{"formula": "MgO", "case": "substitutional sodium on the magnesium site next to substitutional boron on the magnesium site, charge -1, spin 1/2, about Cs symmetry, nucleus: Mg with 6 O at 2.05 to 2.13 Å and 1 B at 2.53 Å, 2.53 Å from the atom with the most spin, mean of 2 alike", "xc": "PBEsol on HSE06 geometries", "remark": "the isotropic part lacks core polarization", "isotropic hyperfine constant a(²⁵Mg) [MHz]": -7.40, "²⁵Mg axial hyperfine parameter b (A∥ = a + 2b) [MHz]": -0.11}